At the r2SCAN shifted to the HSE06 gap level, CsPtIO6 (space group P312) shows a refractive index at 589 nm (across c) of 2.07 and a refractive index at 589 nm (along c) of 1.85.